Nb(CH₃)₃Cl₂ on N(CH₃)₂-covered, Si-terminated NbSi₂(101̄2) (N(CH₃)₂ coverage 3.3 nm⁻²), simulation cell of 1.53 nm² in the surface plane; rev-vdW-DF2 (remark: the layer rearranges into a higher form than its reference, and a lower one may exist; the search may have missed a lower arrangement of the layer); longest Nb–C bond in the adsorbed species 2.67 Å; C-H bond length of the adsorbed species 1.15 Å; longest Nb–Cl bond in the adsorbed species 2.54 Å